DFT results

CoNi2Cl5Br (Cm) was studied in GGA-PBEsol (remark: doubtful: it includes the strain energy of another functional's geometry), where its energy of mixing from Ni3Cl5Br and Co3Cl5Br in the Cm structure equals 2.968 meV/atom.

the ordered CdS₀.₅Se₀.₅(100) surface (Pmn2₁) (6.3 Å film) was studied in HSE06@PBE, where its calculated smallest direct gap equals 2.807 eV.

Bi₂Se₂IBr (Pmn2₁) was studied in r²SCAN, where its density equals 6.492 g/cm³, its mean distance to the nearest neighbour equals 2.860 Å, its lattice constant a equals 4.201 Å, its lattice constant b equals 8.772 Å, its lattice constant c equals 10.86 Å and its mean distance from I to its 2 nearest neighbours equals 3.227 Å.

Experimentally, TiO (phase not stated) has a work function of 4.7 eV (photoemission spectroscopy). The (10-10) surface of TiO (P-62m) (7.1 Å film) was studied in GGA-PBE, where its work function equals 3.0 eV.

Co₃CuAg₂Sn₂ (Pmm2) was studied in GGA-PBEsol, where its density equals 9.938 g/cm³, its mean distance to the nearest neighbour equals 2.658 Å, its lattice constant a equals 4.403 Å, its lattice constant b equals 5.419 Å, its lattice constant c equals 4.856 Å and its mean distance from Cu to its 12 nearest neighbours equals 2.730 Å.

Molybdenum-site rhenium (Re_Mo) (site 3 of 3) in ordered W₀.₂₅Mo₀.₇₅S₂ (Pmm2) (1 in 6) was studied in PBE+D3(BJ), where its substitution energy equals 1.9 eV.

Sn₂Si₄C₅Ge (Cm) was studied in PBE+D3(BJ), where its calculated band gap equals 0.0 eV.

Within PBE+U, a neutral hydrogen interstitial (Hᵢ) in HCrO₂ (Pm) (32-atom cell) is found to have a net spin moment of the cell of 1 μB and a largest spin moment on one atom of 3.569 μB.

Within GGA-PBEsol, the (10-10) surface of Ti2Ga (P63/mmc) (15.5 Å film) is found to have a mean distance to the nearest neighbour of 2.592 Å, a distance between the film's outermost nuclei of 14.23 Å and a shortest distance between two atoms of 2.548 Å.

Within GGA-PBEsol, the (001) surface of TaSb2 (C2/m) (7.1 Å film) is found to have a work function of 4.7 eV.

A15 Mo₃Os was studied in DFT-LDA, where its density of states within about 0.4 eV of the Fermi level equals 0.963 states/eV per atom.

The (010) surface of GeSiAs2O (Cc) (12.7 Å film) was studied in AM05 (remark: doubtful: it includes the strain energy of another functional's geometry), where its surface energy equals 0.4 J/m2.